Simulation summary

* 2×1-reconstructed Ge(001), otherwise H-terminated, reaction SnH4(g) → SnH3* + H* (dissociative adsorption; SnH3 goes to the Sn atom and H to the Ge atom) at the two atoms of one dimer (bare Ge and bare Sn), 2.56 nm² cell: RPBE//r2SCAN+rVV10 (remark: r2SCAN+rVV10 missed its lab check on barriers; the saddle covers only part of the step) activation barrier from the adsorbed state 0.18 eV, transition state energy with respect to the isolated reactants 0.24 eV
* bare cubic zinc-blende ZnS(110), etch step HF(g) → F (on 1 Zn) + H (on 1 S), with the surface's Zn-S parted (HF splitting its H-F bond, starting over Zn and S), 1.22 nm² cell: ωB97M-V//r2SCAN+rVV10 (remark: not checked against measurements) intrinsic activation energy (relative to the adsorbed reactant) 1.04 eV, TS energy relative to separated reactants 0.46 eV
* hydroxylated m-HfO2(001) with 7.6 bridging OH per nm², reaction O-H* + BCl3 → O-BCl2* + HCl (first ligand exchange), 1.06 nm² cell: HSE06-D3(BJ)//r2SCAN+rVV10 (remark: r2SCAN+rVV10 missed its lab check on barriers; a higher saddle may lie on the way; a lower path may exist) E_a (from the adsorbed state) 1.08 eV, E_TS relative to the separated reactants -1.09 eV, reverse barrier, transition-state energy minus that of an intermediate 1.77 eV
* Ge(100)-(2×1):OH,H with one OH and one H per dimer and the OH groups aligned along one side of the row, reaction O-H* + ZnEt2 → O-ZnEt* + C2H6 (first ligand exchange), 1.28 nm² cell: RPBE//r2SCAN+rVV10 (remark: r2SCAN+rVV10 missed its lab check on barriers) activation barrier from the adsorbed state 0.54 eV, transition state energy with respect to the isolated reactants 0.97 eV, E_a,rev (from adsorbed products) 1.64 eV, overall energy barrier including desorption (largest rise from any state to a later one) 0.97 eV
* β-Si3N4(0001) with 6.0 NH2 and 6.0 NH per nm², reaction N-SiH2(NHtBu)* + H → N-SiH2* + tBuNH2 (ligand's removal by a hydrogen atom; following N-H* + SiH2(NHtBu)2 → N-SiH2(NHtBu)* + tBuNH2; the grafted Si is bonded to one NH of the surface), 1.50 nm² cell: HSE06-D3(BJ)//r2SCAN+rVV10 (remark: not checked against measurements; the saddle covers only part of the step) E_a (from the adsorbed state) 0.46 eV, E_TS relative to the separated reactants 0.46 eV, activation barrier for the reverse reaction, starting from the adsorbed products 0.32 eV
* amorphous Al2O3 with 7.2 OH/nm², reaction O-H* + AlMe3 → O-AlMe2* + CH4 (first ligand exchange), 1.11 nm² cell: rev-vdW-DF2//r2SCAN+rVV10 (remark: r2SCAN+rVV10 missed its lab check on barriers; one patch of a glass that a learned potential made) activation barrier from the adsorbed state 0.31 eV, transition state energy with respect to the isolated reactants -1.31 eV, E_a,rev (from adsorbed products) 1.97 eV
* α-cristobalite SiO2(101) at a hydroxyl coverage of 4.9 nm⁻² (one OH per silanol Si), reaction O-InMe2* + H2Se → O-InMe(SeH)* + CH4 (co-reactant's ligand exchange; following O-H* + InMe3 → O-InMe2* + CH4; the grafted In is bonded to one O and one OH of the surface), 1.63 nm² cell: rev-vdW-DF2//r2SCAN+rVV10 (remark: r2SCAN+rVV10 missed its lab check on barriers) E_a (from the adsorbed state) 0.77 eV, E_TS relative to the separated reactants 0.35 eV, activation barrier for the reverse reaction, starting from the adsorbed products 1.79 eV
* hydroxylated m-ZrO2(001) with 7.5 bridging OH per nm², reaction O-Ti(NMe2)3* + H2O → O-Ti(NMe2)2(OH)* + HNMe2 (co-reactant's ligand exchange; following O-H* + Ti(NMe2)4 → O-Ti(NMe2)3* + HNMe2; the grafted Ti is bonded to two O and one OH of the surface), 1.07 nm² cell: HSE06-D3(BJ)//r2SCAN+rVV10 (remark: r2SCAN+rVV10 missed its lab check on barriers; a higher saddle may lie on the way; a lower path may exist; the barrier may be largely the molecule's release from another site) E_a (from the adsorbed state) 1.85 eV, E_TS relative to the separated reactants 1.06 eV, activation barrier for the reverse reaction, starting from the adsorbed products 2.61 eV